With MS-PBEl, we obtain for Ru3Si2 in P-3m1 a density of electronic states g(E) within roughly 0.2 eV on either side of the Fermi level of 1.013 states/eV per atom. Calculations on Y3PdZn3Si2 in P-62m with SCAN+rVV10 yield a density of electronic states g(E) within roughly 0.2 eV on either side of the Fermi level of 0.390 states/eV per atom. With LDA (VWN), we obtain for IrPtAl2 in Cmme a density of electronic states g(E) within roughly 0.2 eV on either side of the Fermi level of 0.456 states/eV per atom. With DFT-LDA, we obtain for Hf3Si2 in P4/mbm (-1% (110) biaxial strain) a density of electronic states g(E) within roughly 0.2 eV on either side of the Fermi level of 0.719 states/eV per atom. With GGA-PBEsol, we obtain for Hf3Zr in Cmmm a density of electronic states g(E) within roughly 0.2 eV on either side of the Fermi level of 1.438 states/eV per atom, a mean magnitude of the group velocity on the Fermi surface of 4.460 10⁵ m/s, a GH of 42.16 GPa, a Hill Young's modulus EH of 111.6 GPa, a direction-averaged ωp of 6.460 eV and a direction-averaged ρλ of 6.030 10⁻¹⁶ Ω m². With r²SCAN, we obtain for MoP (molybdenum monophosphide) in P-6m2 (shear strain of +2.4% between the [11-20] and [0001] directions) a density of electronic states g(E) within roughly 0.2 eV on either side of the Fermi level of 0.376 states/eV per atom, a mean magnitude of the group velocity on the Fermi surface of 6.357 10⁵ m/s, a ΔE vs. the undeformed cell of 4.465 meV atom⁻¹ and a shear stress component of 4.159 GPa. With HSE, we obtain for FrPtF6 in R-3m (under biaxial strain of +2% in the (0001) plane, other dimensions fixed) a density of electronic states g(E) within roughly 0.2 eV on either side of the Fermi level of 0.667 states/eV per atom, a ΔE vs. the undeformed cell of -0.495 meV atom⁻¹ and an average in-plane stress (σxx + σyy)/2 (tensile > 0) of 0.151 GPa. With GGA-PBEsol, we obtain for SrHgCu2As2 in P-3m1 a density of electronic states g(E) within roughly 0.2 eV on either side of the Fermi level of 0.254 states/eV per atom. Calculations on Sn3Se4Te2 in P-3m1 (uniaxially strained by -1.6% along [11-20]) with r²SCAN+D3(BJ)+SOC yield a density of electronic states g(E) within roughly 0.2 eV on either side of the Fermi level of 0.167 states/eV per atom. Calculations on Hf3C2 in P-3m1 with HSE yield a density of electronic states g(E) within roughly 0.2 eV on either side of the Fermi level of 0.469 states/eV per atom. Calculations on PtNiSi in P3m1 (+3.6% [1-100] uniaxial strain, lateral dimensions fixed) with HSE yield a density of electronic states g(E) within roughly 0.2 eV on either side of the Fermi level of 0.306 states/eV per atom, a ΔE vs. the undeformed cell of 15.40 meV atom⁻¹ and a σ (uniaxial, tension positive) of 9.579 GPa. With vdW-DF-cx, we obtain for TiNi in Pnma (remark: doubtful: the average over energy may be far from the value at the Fermi level itself, and can even change the other way) a density of electronic states g(E) within roughly 0.2 eV on either side of the Fermi level of 0.972 states/eV per atom. With r²SCAN, we obtain for TaMo in Cmmm a density of electronic states g(E) within roughly 0.2 eV on either side of the Fermi level of 0.710 states/eV per atom, a mean magnitude of the group velocity on the Fermi surface of 6.727 10⁵ m/s, a GH of 79.30 GPa, a Hill Young's modulus EH of 214.0 GPa, a νH of 0.349 and a polycrystalline P-wave velocity of 4.993 km/s. Calculations on B2 NiMn with r²SCAN+SOC yield a density of electronic states g(E) within roughly 0.2 eV on either side of the Fermi level of 0.480 states/eV per atom, a highest spin magnetic moment among all atomic sites of 3.833 μ_B and a maximum on-site orbital magnetic moment (absolute value) of 0.046 μ_B. With HSE, we obtain for Pt2CuLi in Pmmm a density of electronic states g(E) within roughly 0.2 eV on either side of the Fermi level of 0.334 states/eV per atom, a mean magnitude of the group velocity on the Fermi surface of 7.998 10⁵ m/s, a GH of 48.05 GPa, a Hill Young's modulus EH of 129.6 GPa, a νH of 0.349 and a polycrystalline P-wave velocity of 3.834 km/s. With PBEsol+SOC, we obtain for Fe2Ga2S5 in P-3m1 (remark: not the ground state) a density of electronic states g(E) within roughly 0.2 eV on either side of the Fermi level of 0.783 states/eV per atom, a highest spin magnetic moment among all atomic sites of 3.236 μ_B and a maximum on-site orbital magnetic moment (absolute value) of 0.104 μ_B. Calculations on PtNiCuAl3 in P4mm with GGA-PBEsol yield a density of electronic states g(E) within roughly 0.2 eV on either side of the Fermi level of 0.310 states/eV per atom. With GAM, we obtain for HfW3B4 in Pmm2 a density of electronic states g(E) within roughly 0.2 eV on either side of the Fermi level of 0.325 states/eV per atom. With optB88-vdW, we obtain for Hf2PtPd in P4/mmm a density of electronic states g(E) within roughly 0.2 eV on either side of the Fermi level of 0.884 states/eV per atom and a mean magnitude of the group velocity on the Fermi surface of 5.418 10⁵ m/s. With DFT-LDA, we obtain for Cd4SnS3Se2 in Imm2 a density of electronic states g(E) within roughly 0.2 eV on either side of the Fermi level of 0.138 states/eV per atom. With HSE, we obtain for PtNi2Ge3 in P4/mmm a density of electronic states g(E) within roughly 0.2 eV on either side of the Fermi level of 0.303 states/eV per atom, a C11 of 175.2 GPa, a C12 of 129.5 GPa, a C13 of 142.3 GPa, a C33 of 187.0 GPa and a C44 of -0.03 GPa. With BEEF-vdW, we obtain for LaPdMnGe2 in I-4m2 (at 5 GPa) a density of electronic states g(E) within roughly 0.2 eV on either side of the Fermi level of 0.462 states/eV per atom, a spin polarization near the Fermi level of -1.54 % and a highest spin magnetic moment among all atomic sites of 3.473 μ_B. Calculations on infinite-layer SrCuO2 (uniaxially strained by +2.25% along [100]) with r²SCAN yield a density of electronic states g(E) within roughly 0.2 eV on either side of the Fermi level of 0.177 states/eV per atom, a mean magnitude of the group velocity on the Fermi surface of 6.822 10⁵ m/s, a ΔE vs. the undeformed cell of 4.034 meV atom⁻¹ and a σ (uniaxial, tension positive) of 4.245 GPa. With vdW-DF, we obtain for Pd4AuCu in P4/mmm a density of electronic states g(E) within roughly 0.2 eV on either side of the Fermi level of 1.273 states/eV per atom.